DFT results

LAK on r²SCAN geometries run on a-InGaZnO4 (low density, 5.53 g/cc), O atom (bonded to 1 In, 1 Ga and 1 Zn; 3.36 Å from the defect) at interstitial H (charge -1; as H on metal; nearest metals In at 1.7 Å, Zn at 2.7 Å, In at 2.7 Å, Zn at 3.9 Å and Ga at 3.9 Å) (remark: such values missed their lab check; a learned potential made the glass; usually not the lowest form at this charge; includes a lasting rearrangement of the glass; the sign means little, as η is near 1) finished: oxygen-17 quadrupolar coupling C_Q = 4.79 MHz